When a 5-atom Sb cluster on TiN(111) terminated by a complete O layer at the positions of the next N layer (putative global minimum, unreacted with the surface) is calculated with r²SCAN+rVV10 (remark: this method missed its lab check; an idealized termination), the cluster binding energy per atom vs. separated adatoms on the surface (positive = bound) is 1.81 eV, the ΔE for detaching one adatom to infinite separation on the surface is 1.96 eV, the average binding energy per atom of the supported cluster, free-atom reference (positive = bound) is 2.45 eV and the fragmentation energy into adsorbed clusters of 3 and 2 atoms is 2.21 eV.

When a 2-atom Pd cluster on the bare TiC(100) surface (putative global minimum, unreacted with the surface) is calculated with RPBE (remark: the same calculation in r2SCAN+rVV10 missed its lab check), the cluster binding energy per atom vs. separated adatoms on the surface (positive = bound) is 0.16 eV, the ΔE for detaching one adatom to infinite separation on the surface is 0.31 eV and the average binding energy per atom of the supported cluster, free-atom reference (positive = bound) is 2.71 eV.

When Al_2/TiO₂(110) (rutile, clean surface) (putative global minimum, unreacted with the surface) is calculated with HSE06+D3(BJ)//r²SCAN+rVV10 (remark: the same calculation in r2SCAN+rVV10 missed its lab check; an atom lies within the surface; the lowest form lies wholly beneath the top layer; the intact adatom is only metastable; the program warned about an electronic state; depends on the slab's thickness), the cluster binding energy per atom vs. separated adatoms on the surface (positive = bound) is 0.41 eV and the ΔE for detaching one adatom to infinite separation on the surface is 0.83 eV.

We ran rev-vdW-DF2 on Sb_6/m-HfO₂(-111) with 2.3 terminal OH/nm² and 2.3 bridging OH/nm² (putative global minimum, unreacted with the surface) (remark: the same calculation in r2SCAN+rVV10 missed its lab check) and found that its cluster binding energy per atom vs. separated adatoms on the surface (positive = bound) is 1.61 eV, its ΔE for detaching one adatom to infinite separation on the surface is 2.11 eV, its average binding energy per atom of the supported cluster, free-atom reference (positive = bound) is 2.55 eV, its fragmentation energy into adsorbed clusters of 4 and 2 atoms is 0.83 eV and its fragmentation energy into adsorbed clusters of 3 and 3 atoms is 1.67 eV.

We ran rev-vdW-DF2 on Sn_2 cluster on monolayer MoSe₂ (putative global minimum, unreacted with the surface) (remark: the same calculation in r2SCAN+rVV10 missed its lab check) and found that its cluster binding energy per atom vs. separated adatoms on the surface (positive = bound) is 0.86 eV and its ΔE for detaching one adatom to infinite separation on the surface is 1.73 eV.

We ran GGA-PBEsol on Sn 5-mer on clean Ge(100) reconstructed p(2×2) with buckled dimers (putative global minimum, unreacted with the surface) (remark: the same calculation in r2SCAN+rVV10 missed its lab check; the flat form isn't level) and found that its cluster binding energy per atom vs. separated adatoms on the surface (positive = bound) is 0.36 eV, its ΔE for detaching one adatom to infinite separation on the surface is 0.23 eV and its fragmentation energy into adsorbed clusters of 3 and 2 atoms is -0.07 eV.

When a 3-atom cobalt cluster supported on the bare (10-10) surface of wurtzite ZnO (putative global minimum, unreacted with the surface) is calculated with r²SCAN+rVV10 (remark: this method missed its lab check; rests on an intact structure that is metastable against reacting with the surface), the cluster binding energy per atom vs. separated adatoms on the surface (positive = bound) is 0.59 eV, the ΔE for detaching one adatom to infinite separation on the surface is 0.91 eV and the average binding energy per atom of the supported cluster, free-atom reference (positive = bound) is 3.07 eV.

When a 2-atom Pt cluster on the bare InP(110) surface (lowest-energy configuration found, surface reaction allowed) is calculated with rev-vdW-DF2 (remark: the same calculation in r2SCAN+rVV10 missed its lab check; an atom lies within the surface; may include a change of the surface itself; it reacts with the surface, and a lower structure may well be missing), the cluster binding energy per atom vs. separated adatoms on the surface (positive = bound) is -0.03 eV.

We ran GGA-PBEsol on a 2-atom Fe cluster on bare RuO2(110) (lowest form found, unreacted with the surface) (remark: the same calculation in r2SCAN+rVV10 missed its lab check; the slab's magnetism may be an artefact) and found that its cluster binding energy per atom vs. separated adatoms on the surface (positive = bound) is 0.24 eV, its ΔE for detaching one adatom to infinite separation on the surface is 0.48 eV, its energy per atom relative to the bulk metal is 1.12 eV and its average binding energy per atom of the supported cluster, free-atom reference (positive = bound) is 4.54 eV.

We ran RPBE on a 2-atom Mn cluster on Mo(110), with half a layer of O in threefold hollows (2×1) (lowest form found, including any reaction with the surface) (remark: the same calculation in r2SCAN+rVV10 missed its lab check; it reacts with the surface, and a lower structure may well be missing) and found that its cluster binding energy per atom vs. separated adatoms on the surface (positive = bound) is 0.27 eV and its average binding energy per atom of the supported cluster, free-atom reference (positive = bound) is 2.32 eV.

We ran HSE06+D3(BJ)//r²SCAN+rVV10 on Co_4 cluster on α-cristobalite SiO₂(101) with 4.9 single silanols per nm² (putative global minimum, unreacted with the surface) (remark: the same calculation in r2SCAN+rVV10 missed its lab check; may include a change of the surface itself; rests on an intact structure that is metastable against reacting with the surface; the flat form isn't level) and found that its cluster binding energy per atom vs. separated adatoms on the surface (positive = bound) is 0.89 eV, its average binding energy per atom of the supported cluster, free-atom reference (positive = bound) is 1.48 eV and its fragmentation energy into adsorbed clusters of 2 and 2 atoms is 1.12 eV.

We ran rev-vdW-DF2 on Ru3 adsorbed on the fluorinated α-Al₂O₃(0001) surface with 15.3 bridging F atoms per nm² (putative global minimum, unreacted with the surface) (remark: the same calculation in r2SCAN+rVV10 missed its lab check; a lower structure may have been missed) and found that its cluster binding energy per atom vs. separated adatoms on the surface (positive = bound) is 2.63 eV, its ΔE for detaching one adatom to infinite separation on the surface is 3.96 eV, its energy per atom relative to the bulk metal is 4.40 eV and its average binding energy per atom of the supported cluster, free-atom reference (positive = bound) is 2.76 eV.

When Pt(111)-supported Nb5 cluster (putative global minimum, unreacted with the surface) is calculated with GGA-PBEsol (remark: the same calculation in r2SCAN+rVV10 missed its lab check), the cluster binding energy per atom vs. separated adatoms on the surface (positive = bound) is -0.31 eV, the ΔE for detaching one adatom to infinite separation on the surface is -0.29 eV, the energy per atom relative to the bulk metal is 0.38 eV and the fragmentation energy into adsorbed clusters of 3 and 2 atoms is 0.34 eV.

We ran rev-vdW-DF2 on Rh 3-atom cluster on dimerized Si(100)-(2×1) carrying a single H on every dimer atom (lowest-energy configuration found, surface reaction allowed) (remark: the same calculation in r2SCAN+rVV10 missed its lab check; an atom lies within the surface; it reacts with the surface, and a lower structure may well be missing) and found that its cluster binding energy per atom vs. separated adatoms on the surface (positive = bound) is 0.58 eV.

When a 4-atom In cluster on the clean TiSi₂ (C54) (001) surface (putative global minimum, unreacted with the surface) is calculated with r²SCAN+rVV10 (remark: this method missed its lab check; rests on an intact structure that is metastable against reacting with the surface; the thin slab distorts; the surface is metastable, as it has a lower form), the cluster binding energy per atom vs. separated adatoms on the surface (positive = bound) is 0.25 eV, the ΔE for detaching one adatom to infinite separation on the surface is 0.39 eV and the fragmentation energy into adsorbed clusters of 2 and 2 atoms is 0.00 eV.

When Ti(0001)-supported Re4 cluster (putative global minimum, unreacted with the surface) is calculated with r²SCAN+rVV10 (remark: this method missed its lab check; the slab's magnetism may be an artefact), the cluster binding energy per atom vs. separated adatoms on the surface (positive = bound) is 0.55 eV, the ΔE for detaching one adatom to infinite separation on the surface is 1.14 eV, the energy per atom relative to the bulk metal is 1.20 eV, the average binding energy per atom of the supported cluster, free-atom reference (positive = bound) is 6.76 eV and the fragmentation energy into adsorbed clusters of 2 and 2 atoms is 1.34 eV.

We ran GGA-PBEsol on a 6-atom zinc cluster on the bare (001) face of β-Mo₂N (putative global minimum, unreacted with the surface) (remark: the same calculation in r2SCAN+rVV10 missed its lab check) and found that its cluster binding energy per atom vs. separated adatoms on the surface (positive = bound) is 0.09 eV, its ΔE for detaching one adatom to infinite separation on the surface is -0.09 eV, its energy per atom relative to the bulk metal is -0.28 eV, its average binding energy per atom of the supported cluster, free-atom reference (positive = bound) is 1.87 eV, its fragmentation energy into adsorbed clusters of 4 and 2 atoms is 0.81 eV and its fragmentation energy into adsorbed clusters of 3 and 3 atoms is 0.77 eV.

We ran r²SCAN+rVV10 on a 6-atom Re cluster on the bare TaC(100) surface (putative global minimum, unreacted with the surface) (remark: this method missed its lab check) and found that its cluster binding energy per atom vs. separated adatoms on the surface (positive = bound) is 1.94 eV, its ΔE for detaching one adatom to infinite separation on the surface is 1.94 eV, its energy per atom relative to the bulk metal is 1.70 eV, its average binding energy per atom of the supported cluster, free-atom reference (positive = bound) is 6.26 eV, its fragmentation energy into adsorbed clusters of 4 and 2 atoms is 2.20 eV and its fragmentation energy into adsorbed clusters of 3 and 3 atoms is 3.52 eV.

When a 2-atom Cu cluster on the bare IrO₂(110) surface (putative global minimum, unreacted with the surface) is calculated with RPBE (remark: the same calculation in r2SCAN+rVV10 missed its lab check; may include a change of the surface itself; the thin slab distorts), the cluster binding energy per atom vs. separated adatoms on the surface (positive = bound) is 0.34 eV and the ΔE for detaching one adatom to infinite separation on the surface is 0.68 eV.

When a 4-atom Zn cluster on bare MgO(100) (lowest form found, unreacted with the surface) is calculated with rev-vdW-DF2 (remark: the same calculation in r2SCAN+rVV10 missed its lab check), the cluster binding energy per atom vs. separated adatoms on the surface (positive = bound) is 0.16 eV, the ΔE for detaching one adatom to infinite separation on the surface is 0.37 eV, the energy per atom relative to the bulk metal is 0.78 eV, the average binding energy per atom of the supported cluster, free-atom reference (positive = bound) is 0.32 eV and the fragmentation energy into adsorbed clusters of 2 and 2 atoms is 0.56 eV.

When Al2 adsorbed on single-layer 1T-SnS₂ (putative global minimum, unreacted with the surface) is calculated with r²SCAN+rVV10 (remark: this method missed its lab check; the intact adatom is only metastable; rests on an intact structure that is metastable against reacting with the surface), the cluster binding energy per atom vs. separated adatoms on the surface (positive = bound) is 0.07 eV and the ΔE for detaching one adatom to infinite separation on the surface is 0.15 eV.

We ran r²SCAN+rVV10 on a 5-atom Pt cluster on bare RuAl(110) (lowest form found, unreacted with the surface) (remark: this method missed its lab check; a larger cell may hold a lower, longer shape; the program warned about an electronic state; the slab's magnetism may be an artefact) and found that its cluster binding energy per atom vs. separated adatoms on the surface (positive = bound) is 0.21 eV, its ΔE for detaching one adatom to infinite separation on the surface is 0.46 eV, its energy per atom relative to the bulk metal is 0.06 eV, its average binding energy per atom of the supported cluster, free-atom reference (positive = bound) is 6.05 eV and its fragmentation energy into adsorbed clusters of 3 and 2 atoms is 0.57 eV.

We ran RPBE on the Bi_6 cluster on W(110) with a 1/2 ML (2×1) O overlayer in threefold hollows (putative global minimum, unreacted with the surface) (remark: the same calculation in r2SCAN+rVV10 missed its lab check; the flat form isn't level) and found that its cluster binding energy per atom vs. separated adatoms on the surface (positive = bound) is -0.16 eV, its ΔE for detaching one adatom to infinite separation on the surface is -0.07 eV, its average binding energy per atom of the supported cluster, free-atom reference (positive = bound) is 2.17 eV and its fragmentation energy into adsorbed clusters of 3 and 3 atoms is -0.65 eV.

We ran r²SCAN+rVV10 on Ru_4 cluster on monolayer MoTe₂ (putative global minimum, unreacted with the surface) (remark: this method missed its lab check; an atom lies within the surface; includes the cost of raising sunken adatoms to the surface; rests on an intact structure that is metastable against reacting with the surface) and found that its cluster binding energy per atom vs. separated adatoms on the surface (positive = bound) is -0.35 eV and its ΔE for detaching one adatom to infinite separation on the surface is 0.82 eV.

When Ru(0001)-supported Mg6 cluster (putative global minimum, unreacted with the surface) is calculated with RPBE (remark: the same calculation in r2SCAN+rVV10 missed its lab check), the cluster binding energy per atom vs. separated adatoms on the surface (positive = bound) is -0.06 eV, the ΔE for detaching one adatom to infinite separation on the surface is -0.05 eV, the energy per atom relative to the bulk metal is -0.58 eV, the average binding energy per atom of the supported cluster, free-atom reference (positive = bound) is 1.91 eV, the fragmentation energy into adsorbed clusters of 4 and 2 atoms is -0.04 eV and the fragmentation energy into adsorbed clusters of 3 and 3 atoms is -0.07 eV.

When Cu(111)-supported Zn6 cluster (putative global minimum, unreacted with the surface) is calculated with r²SCAN+rVV10 (remark: this method missed its lab check; a larger cell may hold a lower, longer shape), the cluster binding energy per atom vs. separated adatoms on the surface (positive = bound) is 0.16 eV, the ΔE for detaching one adatom to infinite separation on the surface is 0.38 eV, the energy per atom relative to the bulk metal is 0.00 eV, the average binding energy per atom of the supported cluster, free-atom reference (positive = bound) is 1.68 eV, the fragmentation energy into adsorbed clusters of 4 and 2 atoms is 0.71 eV and the fragmentation energy into adsorbed clusters of 3 and 3 atoms is 0.43 eV.

We ran GGA-PBEsol on Mg3 adsorbed on single-layer 1T-HfS₂ (putative global minimum, unreacted with the surface) (remark: the same calculation in r2SCAN+rVV10 missed its lab check) and found that its cluster binding energy per atom vs. separated adatoms on the surface (positive = bound) is -0.23 eV, its ΔE for detaching one adatom to infinite separation on the surface is -0.18 eV, its energy per atom relative to the bulk metal is 0.20 eV and its average binding energy per atom of the supported cluster, free-atom reference (positive = bound) is 1.52 eV.

When Ir(111)-supported Pd5 cluster (putative global minimum, unreacted with the surface) is calculated with GGA-PBEsol (remark: the same calculation in r2SCAN+rVV10 missed its lab check), the cluster binding energy per atom vs. separated adatoms on the surface (positive = bound) is 0.31 eV, the ΔE for detaching one adatom to infinite separation on the surface is 0.51 eV, the energy per atom relative to the bulk metal is 0.17 eV, the average binding energy per atom of the supported cluster, free-atom reference (positive = bound) is 4.28 eV and the fragmentation energy into adsorbed clusters of 3 and 2 atoms is 0.71 eV.

When 4-atom Pd cluster on a free-standing MoS₂ monolayer with 1/16 of the top-layer S atoms removed (putative global minimum, unreacted with the surface) is calculated with GGA-PBEsol (remark: the same calculation in r2SCAN+rVV10 missed its lab check; each separated part has a vacancy of its own; the flat form isn't level), the cluster binding energy per atom vs. separated adatoms on the surface (positive = bound) is -1.12 eV, the ΔE for detaching one adatom to infinite separation on the surface is -1.25 eV and the fragmentation energy into adsorbed clusters of 2 and 2 atoms is -1.01 eV.

We ran r²SCAN+rVV10 on Sn_3/4H-SiC(0001) with each topmost Si atom capped by one H (putative global minimum, unreacted with the surface) (remark: this method missed its lab check) and found that its cluster binding energy per atom vs. separated adatoms on the surface (positive = bound) is 1.48 eV, its ΔE for detaching one adatom to infinite separation on the surface is 2.58 eV and its average binding energy per atom of the supported cluster, free-atom reference (positive = bound) is 1.99 eV.

When Rh(111)-supported Sn3 cluster (putative global minimum, unreacted with the surface) is calculated with RPBE (remark: the same calculation in r2SCAN+rVV10 missed its lab check), the cluster binding energy per atom vs. separated adatoms on the surface (positive = bound) is 0.04 eV, the ΔE for detaching one adatom to infinite separation on the surface is 0.05 eV and the average binding energy per atom of the supported cluster, free-atom reference (positive = bound) is 4.12 eV.

When Co(0001)-supported Re5 cluster (putative global minimum, unreacted with the surface) is calculated with RPBE (remark: the same calculation in r2SCAN+rVV10 missed its lab check), the cluster binding energy per atom vs. separated adatoms on the surface (positive = bound) is 1.48 eV, the ΔE for detaching one adatom to infinite separation on the surface is 1.62 eV, the energy per atom relative to the bulk metal is 1.73 eV, the average binding energy per atom of the supported cluster, free-atom reference (positive = bound) is 5.31 eV and the fragmentation energy into adsorbed clusters of 3 and 2 atoms is 2.26 eV.